First-principles data

crystal & symmetry & case & theory & calculated energy gap [eV] \\
\hline
Cd$_{3}$Ni$_{2}$ & P$\bar{3}$m1 & - & HSE03 & 0.0 \\
MgCs$_{2}$I$_{2}$Cl$_{2}$ & I4/mmm & uniaxial ε_[100] = -2.25%, ε$_{⊥}$ = 0 & HSE06 & 4.5 \\
ordered Ca$_{2}$MgS$_{0.5}$Se$_{2.5}$ & C2/m & - & DD-RSH-CAM & 3.9 \\
Ta$_{2}$AlLuO$_{8}$ & P2/m & - & revPBE0 & 4.8 \\